DFT results

When YInP2O8 in I-4m2, tetragonal is calculated with r2SCAN, the bulk modulus is 152 GPa. We ran r2SCAN on Pt7Mo in I4/mmm, tetragonal and found that its bulk modulus is 272 GPa. We ran r²SCAN+U on TaMn2Sr3O9 in P-3m1, trigonal and found that its bulk modulus is 175 GPa. When Ca3Zn2In in P4/mmm is calculated with r2SCAN, the bulk modulus is 37 GPa.